Computed values

| compound | case | method | remark | average distance from the top-layer N atom to its bonded host neighbors [Å] |
|---|---|---|---|---|
| adsorbate-free GaAs(110) | reaction N (adatom) + As (top layer) → N (top layer) + As (adatom) (incorporation of an adatom), 1.35 nm² cell | r2SCAN+rVV10 | includes a rearrangement of the surface | 1.88 |